DFT results

| compound | space group | experiment | functional | remark | energy of formation [eV per atom] |
|---|---|---|---|---|---|
| NbMoO5 | I4mm | - | DFT-PBE | - | -2.2 |
| TaNb2P3 | I4/mmm | - | DFT-PBEsol | - | -0.6 |
| wurtzite Si0.5Ge0.5 | - | - | revPBE | - | 0.1 |
| Mg6AgSb | Amm2 | - | DFT-r2SCAN | - | -0.1 |
| Al3B3N5As | Amm2 | - | LAK | doubtful: it includes the strain energy of another functional's geometry | -0.5 |
| ordered TiS0.5Se1.5 | P3m1 | - | TPSS | doubtful: it includes the strain energy of another functional's geometry | -1.2 |
| Au4In7Bi | Amm2 | - | PET-OMat-S (machine-learned potential) | - | -0.2 |
| Nb3TiSe8 | C2/m | - | DFT (LDA) | doubtful: it includes the strain energy of another functional's geometry | -0.8 |
| SnO2 | I-4 | SnO2 (P42/mnm): formation enthalpy -577.6 kJ/mol, or -1.995 eV/atom (298 K) | DFT-PBE | - | -1.3 |
| LiHZnP2O7 | P-1 | - | PBE+D3 | doubtful: it includes the strain energy of another functional's geometry | -2.0 |
| PbSiC2 | R3m | - | DFT-PBEsol | - | 0.8 |
| ordered InSe0.5S0.5 | Pmn2_1 | - | r2SCAN+D3(BJ) | doubtful: it includes the strain energy of another functional's geometry | -0.7 |
| W3SeO12 | P4 | - | WC | doubtful: it includes the strain energy of another functional's geometry | -1.7 |
| PbSiCSn | P3m1 | - | DFT-r2SCAN | - | 0.5 |
| ZrCuSiAs | P4/nmm | - | DFT-PBEsol | - | -0.7 |
| K2TaNbO6 | Pmm2 | - | SCAN | doubtful: it includes the strain energy of another functional's geometry | -2.9 |
| ordered In0.25Al0.75N | Cm | - | DFT-PBEsol | - | -1.1 |
| CdIn2SnO6 | P-6m2 | - | SevenNet-l3i5 (machine-learned potential) | - | -1.3 |
| half-Heusler MgAuSn | F-43m | - | DFT (LDA) | - | -0.5 |
| W3MoO12 | P4/mmm | - | DFT-r2SCAN | - | -2.2 |
| ordered Ge0.9Si0.1 | R3m | - | DFT (LDA) | doubtful: it includes the strain energy of another functional's geometry | 0.0 |
| AuAgSc2 | Fm-3m | - | DFT-PBEsol | - | -0.6 |
| Ta2NbC3 | P-6 | - | DFT-PBEsol | - | -0.1 |
| Hf2GeSiO8 | Cmm2 | - | DFT (LDA) | doubtful: it includes the strain energy of another functional's geometry | -3.1 |